At the r2SCAN+rVV10 level, the etch step (*O)SiF3 + H2S(g) → *OH + SiF3(SH)(g) (H2S breaking the last Si-O back bond; once the site has reacted with 2 HF) on amorphous SiO2 surface with a coverage of 4.1 OH/nm² (Si site, reactant r(Si-F) = 1.56, 1.57, 1.57 Å and r(Si-O) = 1.60 Å, rupture of the 1.60 Å bond, A_cell = 1.45 nm²) (remark: one patch of a glass that a learned potential made; one site of one small amorphous model; the surface is metastable, as it has a lower form) shows a new O-H bond length in the product of 0.97 angstrom.